amorphous In-Zn-O with In:Zn = 1:3, In atom (bonded to 6 O; 2.72 Å from the defect) at interstitial H (charge -1; as a hydroxyl; nearest metals Zn at 2.6 Å, In at 2.7 Å, In at 2.8 Å, Zn at 2.9 Å and Zn at 2.9 Å) / DFT (r2SCAN) (remark: not checked against measurements; a learned potential made the glass; it may ionize in a larger cell; metals trap two of the electrons, and in HSE06 such forms are almost never as stable as charge +1; without the cell's charged background, about 0.2 eV higher per unit of positive charge; with the core hole its sign may differ) / initial-state In 1s core-level shift (CLS) from the mean In binding energy in the defect-free film -0.30 eV / initial-state ΔBE(In 1s) vs. the same atom without the defect 0.09 eV
a-InGaZnO (In:Ga:Zn = 3:1:1), In atom (bonded to 5 O; 3.90 Å from the defect) at interstitial H (charge -1; as H on metal; nearest metals In at 1.8 Å, Ga at 1.9 Å, In at 2.8 Å, In at 3.0 Å and In at 3.2 Å) / DFT (r2SCAN) (remark: not checked against measurements; a learned potential made the glass; usually not the lowest form at this charge; without the cell's charged background, about 0.2 eV higher per unit of positive charge; with the core hole its sign may differ) / initial-state In 1s core-level shift (CLS) from the mean In binding energy in the defect-free film 0.20 eV / initial-state ΔBE(In 1s) vs. the same atom without the defect -0.24 eV
amorphous form of In2O3, In atom (bonded to 5 O; 2.94 Å from the defect) at an O vacancy (charge +2; the missing O was bonded to 3 In; nearest metals In at 2.5 Å, In at 2.7 Å, In at 2.8 Å, In at 2.9 Å and In at 3.6 Å) / DFT (r2SCAN) (remark: not checked against measurements; a learned potential made the glass; without the cell's charged background, about 0.2 eV higher per unit of positive charge; with the core hole its sign may differ) / initial-state In 1s core-level shift (CLS) from the mean In binding energy in the defect-free film -0.02 eV / initial-state ΔBE(In 1s) vs. the same atom without the defect -0.09 eV
a-InGaZnO (In:Ga:Zn = 4:2:3), In atom (bonded to 5 O; 2.71 Å from the defect) at interstitial H (charge -1; as a hydroxyl; nearest metals In at 2.6 Å, In at 2.7 Å, In at 3.0 Å, Zn at 3.0 Å and In at 3.2 Å) / DFT (r2SCAN) (remark: not checked against measurements; a learned potential made the glass; metals trap two of the electrons, and in HSE06 such forms are almost never as stable as charge +1; without the cell's charged background, about 0.2 eV higher per unit of positive charge; with the core hole its sign may differ) / initial-state In 1s core-level shift (CLS) from the mean In binding energy in the defect-free film 0.08 eV / initial-state ΔBE(In 1s) vs. the same atom without the defect 0.17 eV
amorphous InGaZnO4 (cooled at 3 K/ps), In atom (neighbours O at 2.11, 2.12, 2.18 and 2.47 Å; H at 1.76 Å; nearest metal Zn at 3.30 Å; 1.76 Å from the defect) at an O vacancy holding two H (charge 0; as two H on metals; the missing O was bonded to 1 In, 1 Ga and 2 Zn; nearest metals Ga at 1.9 Å, Zn at 2.2 Å, In at 2.4 Å, Zn at 2.5 Å and Ga at 3.5 Å) / DFT (r2SCAN) (remark: not checked against measurements; a learned potential made the glass; with the core hole its sign may differ) / initial-state In 1s core-level shift (CLS) from the mean In binding energy in the defect-free film 0.14 eV / initial-state ΔBE(In 1s) vs. the same atom without the defect -0.40 eV
amorphous In-Ga-Zn oxide (In:Ga:Zn = 1:1:2), In atom (bonded to 6 O; to 5 O without the defect; 3.84 Å from the defect) at an O vacancy (charge +2; the missing O was bonded to 3 In and 1 Zn; nearest metals In at 2.1 Å, In at 2.2 Å, Zn at 2.4 Å, In at 2.8 Å and Zn at 3.5 Å) / DFT (r2SCAN) (remark: not checked against measurements; a learned potential made the glass; includes a lasting rearrangement of the glass; without the cell's charged background, about 0.2 eV higher per unit of positive charge; with the core hole its sign may differ) / initial-state In 1s core-level shift (CLS) from the mean In binding energy in the defect-free film 0.26 eV / initial-state ΔBE(In 1s) vs. the same atom without the defect -0.16 eV
a-InGaZnO (In:Ga:Zn = 10:1:1), In atom (bonded to 6 O; 3.73 Å from the defect) at interstitial H (charge +1; as a hydroxyl; nearest metals In at 2.6 Å, In at 2.6 Å, In at 3.0 Å, In at 3.1 Å and In at 3.2 Å) / DFT (r2SCAN) (remark: not checked against measurements; a learned potential made the glass; includes a lasting rearrangement of the glass; without the cell's charged background, about 0.2 eV higher per unit of positive charge; with the core hole its sign may differ) / initial-state In 1s core-level shift (CLS) from the mean In binding energy in the defect-free film -0.16 eV / initial-state ΔBE(In 1s) vs. the same atom without the defect 0.07 eV
amorphous In-Zn oxide (In:Zn = 2:1), In atom (bonded to 5 O; 3.06 Å from the defect) at interstitial H (charge +1; as a hydroxyl; nearest metals In at 2.6 Å, Zn at 2.6 Å, In at 2.7 Å, In at 3.1 Å and In at 3.2 Å) / DFT (r2SCAN) (remark: not checked against measurements; a learned potential made the glass; includes a lasting rearrangement of the glass; without the cell's charged background, about 0.2 eV higher per unit of positive charge; with the core hole its sign may differ) / initial-state In 1s core-level shift (CLS) from the mean In binding energy in the defect-free film -0.06 eV / initial-state ΔBE(In 1s) vs. the same atom without the defect 0.08 eV
amorphous In-Zn-O with In:Zn = 5:1, In atom (bonded to 6 O; 3.52 Å from the defect) at an O vacancy holding two H (charge 0; as two H on metals; the missing O was bonded to 3 In; nearest metals In at 2.0 Å, In at 2.1 Å, In at 2.3 Å, In at 2.8 Å and In at 3.3 Å) / DFT (r2SCAN) (remark: not checked against measurements; a learned potential made the glass; with the core hole its sign may differ) / initial-state In 1s core-level shift (CLS) from the mean In binding energy in the defect-free film 0.04 eV / initial-state ΔBE(In 1s) vs. the same atom without the defect 0.03 eV
amorphous In-Ga-O with In:Ga = 1:1, In atom (bonded to 7 O; 3.22 Å from the defect) at interstitial H (charge -1; as H on metal; nearest metals In at 1.9 Å, In at 2.3 Å, In at 2.7 Å, In at 3.2 Å and Ga at 3.4 Å) / DFT (r2SCAN) (remark: not checked against measurements; a learned potential made the glass; usually not the lowest form at this charge; without the cell's charged background, about 0.2 eV higher per unit of positive charge; with the core hole its sign may differ) / initial-state In 1s core-level shift (CLS) from the mean In binding energy in the defect-free film 0.19 eV / initial-state ΔBE(In 1s) vs. the same atom without the defect -0.03 eV
amorphous In-Ga oxide (In:Ga = 2:1), In atom (bonded to 6 O; to 5 O without the defect; 3.48 Å from the defect) at an O vacancy (charge +2; the missing O was bonded to 1 In and 2 Ga; nearest metals Ga at 2.3 Å, Ga at 2.4 Å, In at 2.4 Å, Ga at 3.1 Å and Ga at 3.1 Å) / DFT (r2SCAN) (remark: not checked against measurements; a learned potential made the glass; the structure isn't a minimum in HSE06; includes a lasting rearrangement of the glass; without the cell's charged background, about 0.2 eV higher per unit of positive charge; with the core hole its sign may differ) / initial-state In 1s core-level shift (CLS) from the mean In binding energy in the defect-free film 0.48 eV / initial-state ΔBE(In 1s) vs. the same atom without the defect -0.11 eV
amorphous In-Ga-O with In:Ga = 3:1, In atom (with a share of the trapped electrons; neighbours O at 2.12, 2.16, 2.17, 2.20 and 2.47 Å; nearest metal Ga at 2.77 Å; 3.69 Å from the defect) at an O vacancy holding one H (charge -1; as H on metal; the missing O was bonded to 3 In and 1 Ga; nearest metals In at 2.1 Å, Ga at 2.2 Å, In at 2.5 Å, In at 2.7 Å and In at 3.7 Å) / DFT (r2SCAN) (remark: not checked against measurements; a learned potential made the glass; it may ionize in a larger cell; metals trap two of the electrons, and in HSE06 such forms are almost never as stable as charge +1; without the cell's charged background, about 0.2 eV higher per unit of positive charge; with the core hole its sign may differ) / initial-state In 1s core-level shift (CLS) from the mean In binding energy in the defect-free film -0.15 eV / initial-state ΔBE(In 1s) vs. the same atom without the defect -0.22 eV
amorphous In-Ga-Zn oxide (In:Ga:Zn = 1:3:6), In atom (bonded to 5 O and 1 H; to 6 O without the defect; 1.92 Å from the defect) at an O vacancy holding one H (charge -1; as H on metal; the missing O was bonded to 1 In, 2 Ga and 1 Zn; nearest metals Ga at 1.7 Å, Ga at 1.7 Å, Zn at 1.9 Å, In at 2.6 Å and Ga at 3.2 Å) / DFT (r2SCAN) (remark: not checked against measurements; a learned potential made the glass; metals trap two of the electrons, and in HSE06 such forms are almost never as stable as charge +1; without the cell's charged background, about 0.2 eV higher per unit of positive charge; with the core hole its sign may differ) / initial-state In 1s core-level shift (CLS) from the mean In binding energy in the defect-free film -0.04 eV / initial-state ΔBE(In 1s) vs. the same atom without the defect -0.26 eV
amorphous In-Zn-O with In:Zn = 1:1, In atom (bonded to 6 O; 3.96 Å from the defect) at an O vacancy holding one H (charge +1; as H on metal; the missing O was bonded to 1 In and 3 Zn; nearest metals Zn at 1.9 Å, In at 1.9 Å, Zn at 2.1 Å, Zn at 2.6 Å and Zn at 3.3 Å) / DFT (r2SCAN) (remark: not checked against measurements; a learned potential made the glass; without the cell's charged background, about 0.2 eV higher per unit of positive charge; with the core hole its sign may differ) / initial-state In 1s core-level shift (CLS) from the mean In binding energy in the defect-free film -0.46 eV / initial-state ΔBE(In 1s) vs. the same atom without the defect -0.09 eV
amorphous In-Ga-O with In:Ga = 1:5, In atom (bonded to 5 O; 3.91 Å from the defect) at an O vacancy (charge 0; the missing O was bonded to 3 Ga; nearest metals Ga at 1.4 Å, Ga at 1.5 Å, Ga at 2.3 Å, Ga at 2.7 Å and Ga at 3.4 Å) / DFT (r2SCAN) (remark: not checked against measurements; a learned potential made the glass; includes a lasting rearrangement of the glass; with the core hole its sign may differ) / initial-state In 1s core-level shift (CLS) from the mean In binding energy in the defect-free film 0.29 eV / initial-state ΔBE(In 1s) vs. the same atom without the defect -0.03 eV
a-InGaZnO (In:Ga:Zn = 4:1:1), In atom (bonded to 6 O; 3.77 Å from the defect) at an O vacancy holding one H (charge +1; as H on metal; the missing O was bonded to 2 In and 2 Ga; nearest metals Ga at 1.8 Å, Ga at 2.0 Å, In at 2.3 Å, In at 2.4 Å and Ga at 3.4 Å) / DFT (r2SCAN) (remark: not checked against measurements; a learned potential made the glass; without the cell's charged background, about 0.2 eV higher per unit of positive charge; with the core hole its sign may differ) / initial-state In 1s core-level shift (CLS) from the mean In binding energy in the defect-free film -0.02 eV / initial-state ΔBE(In 1s) vs. the same atom without the defect 0.07 eV